{"compound": "GaBAsSb", "space_group": "Pmm2", "method": "PET-MAD-S 1.6 (machine-learned potential)", "lowest ω_opt(Γ) (< 0 if imaginary) [cm⁻¹]": 103.4}
{"compound": "monoclinic Hf₂ZrTi₃N₆", "space_group": "C2/m, no. 12", "system": "+0.8% uniaxial strain parallel to [100]", "method": "PET-MAD-S 1.6 (machine-learned potential)", "average volume per atom [Å^3/atom]": 11}